Calculated properties

Formula & Space group & Case & Theory & Remark & Result \\
\hline
LiAg2Ga & Fm-3m, cubic & - & vdW-DF & - & density of states within about 0.4 eV of the Fermi energy 0.267 states/eV per atom \\
chalcopyrite CdGeP2 & - & (110) face, 6.1 Å thin film & revPBE & doubtful: it includes the strain energy of another functional's geometry & surface energy γ 0.54 J m-2 \\
ZrSSe & - & neutral S vacancy (site 2 of 3) in a sheet, 24-atom cell & PW91 & - & work function Φ 4.97 eV \\
MgSn3O4 & - & freestanding sheet & HSE06@PBE & - & calculated energy band gap 3.53 eV \\